Simulation summary

At the r²SCAN level, TaVMn2 in Fm-3m shows a computed electronic band gap of 0.00 eV.
At the r2SCAN+rVV10 level, Ni5Zr3Te6 in Cm shows a volume per atom of 22.8 Å^3/atom.
At the HSE06 level, Ag2HgSI2 in C2221 shows a computed minimum vertical gap between the valence and conduction bands of 1.91 eV.
At the r²SCAN level, LaYNi2P2 in P-3m1 shows a bulk modulus B of 123 GPa.